* CsBr(110) on Tl2O(0001): r2SCAN+rVV10 with HSE06 band edges valence band offset of CsBr with respect to Tl2O -1.57 eV, conduction band offset of CsBr with respect to Tl2O 3.03 eV
* SnO2(110) on InGaSb2(100) [zincblende (110)]: r2SCAN+rVV10 with HSE06 band edges valence band offset of SnO2 with respect to InGaSb2 -3.12 eV, conduction band offset of SnO2 with respect to InGaSb2 -0.381 eV
* BaCu2O2(100) on WSe2(0001): r2SCAN+rVV10 with HSE06 band edges valence band offset of BaCu2O2 with respect to WSe2 0.275 eV, conduction band offset of BaCu2O2 with respect to WSe2 1.44 eV
* CdTe(110) on HfSe2(0001): r2SCAN+rVV10 with HSE06 band edges valence band offset of CdTe with respect to HfSe2 0.373 eV, conduction band offset of CdTe with respect to HfSe2 0.666 eV
* trigonal Si3N4(10-10) on GdScO3(100): r2SCAN+rVV10 with HSE06 band edges (remark: 4f levels left out) valence band offset of Si3N4 with respect to GdScO3 1.87 eV, conduction band offset of Si3N4 with respect to GdScO3 1.73 eV
* KMgF3(110) on AlGaAs2(100) [zincblende (110)], lattice match 2: r2SCAN+rVV10 with HSE06 band edges valence band offset of KMgF3 with respect to AlGaAs2 -6.98 eV, conduction band offset of KMgF3 with respect to AlGaAs2 1.07 eV
* YNiSb(110) on CaSO4(100): r2SCAN+rVV10 with HSE06 band edges valence band offset of YNiSb with respect to CaSO4 5.10 eV, conduction band offset of YNiSb with respect to CaSO4 -2.72 eV
* hexagonal MoTe2(0001) on BaGeF6(11-20): r2SCAN+rVV10 with HSE06 band edges valence band offset of MoTe2 with respect to BaGeF6 5.52 eV, conduction band offset of MoTe2 with respect to BaGeF6 -1.83 eV
* Ca3Ti2O7(110) on Ta3N5(110): r2SCAN+rVV10 with HSE06 band edges valence band offset of Ca3Ti2O7 with respect to Ta3N5 -2.42 eV, conduction band offset of Ca3Ti2O7 with respect to Ta3N5 -0.622 eV
* BeO2H2(011) on Si(100): r2SCAN+rVV10 with HSE06 band edges valence band offset of BeO2H2 with respect to Si -4.29 eV, conduction band offset of BeO2H2 with respect to Si 2.20 eV
* Fm-3m PbSe(100) on P4/nmm CaHCl(001): r2SCAN+rVV10 with HSE06 band edges valence band offset of PbSe with respect to CaHCl 2.83 eV, conduction band offset of PbSe with respect to CaHCl -1.78 eV
* I-42d CuAlTe2(001) on Fm-3m MgO(100): r2SCAN+rVV10 with HSE06 band edges valence band offset of CuAlTe2 with respect to MgO 0.733 eV, conduction band offset of CuAlTe2 with respect to MgO -3.85 eV
* SnO(001) on Ar(100): r2SCAN+rVV10 with HSE06 band edges valence band offset of SnO with respect to Ar 6.64 eV, conduction band offset of SnO with respect to Ar -3.53 eV
* HfGeTe4(010) on FeS2(100): r2SCAN+rVV10 with HSE06 band edges valence band offset of HfGeTe4 with respect to FeS2 1.41 eV, conduction band offset of HfGeTe4 with respect to FeS2 -0.174 eV
* Pm-3m KNiF3(100) on Fm-3m Ba2MgWO6(100): r2SCAN+rVV10 with HSE06 band edges valence band offset of KNiF3 with respect to Ba2MgWO6 -1.29 eV, conduction band offset of KNiF3 with respect to Ba2MgWO6 0.661 eV
* MgGeO3(110) on In2Ge2O7(010): r2SCAN+rVV10 with HSE06 band edges valence band offset of MgGeO3 with respect to In2Ge2O7 -0.249 eV, conduction band offset of MgGeO3 with respect to In2Ge2O7 0.459 eV
* Ibam Ba2ZnBi2(010) on I222 Ag2BaSnSe4(001): r2SCAN+rVV10 with HSE06 band edges valence band offset of Ba2ZnBi2 with respect to Ag2BaSnSe4 0.741 eV, conduction band offset of Ba2ZnBi2 with respect to Ag2BaSnSe4 -0.0995 eV
* MoSe2(0001) on NaInSe2(11-20): r2SCAN+rVV10 with HSE06 band edges valence band offset of MoSe2 with respect to NaInSe2 0.396 eV, conduction band offset of MoSe2 with respect to NaInSe2 0.0155 eV
* Ta3N5(001) on ZrSe3(001): r2SCAN+rVV10 with HSE06 band edges valence band offset of Ta3N5 with respect to ZrSe3 0.174 eV, conduction band offset of Ta3N5 with respect to ZrSe3 1.46 eV
* LaYO3(100) on Dy2O3(110): r2SCAN+rVV10 with HSE06 band edges (remark: 4f levels left out) valence band offset of LaYO3 with respect to Dy2O3 0.0366 eV, conduction band offset of LaYO3 with respect to Dy2O3 0.901 eV
* Fm-3m BaO(100) on P63/mmc Al5C3N(0001): r2SCAN+rVV10 with HSE06 band edges valence band offset of BaO with respect to Al5C3N -1.47 eV, conduction band offset of BaO with respect to Al5C3N -0.540 eV
* Fm-3m Li2O(111) on Pnna BiNbO4(010): r2SCAN+rVV10 with HSE06 band edges valence band offset of Li2O with respect to BiNbO4 0.137 eV, conduction band offset of Li2O with respect to BiNbO4 2.66 eV
* BaS(100) on AlN(10-10): r2SCAN+rVV10 with HSE06 band edges valence band offset of BaS with respect to AlN 0.502 eV, conduction band offset of BaS with respect to AlN -2.08 eV
* Fd-3m Si(110) on F-43m GaSb(110), fit 2: r2SCAN+rVV10 with HSE06 band edges valence band offset of Si with respect to GaSb -0.202 eV, conduction band offset of Si with respect to GaSb 0.300 eV; vs experimental value: the interface of Si with GaSb: valence band offset 0.05 eV (Si's edge is the higher, Si overlayer on f substrate, photoemission), conduction band offset 0.49 eV (in size, (110) face, amorphous Si on GaSb(110), staggered gaps, photoemission)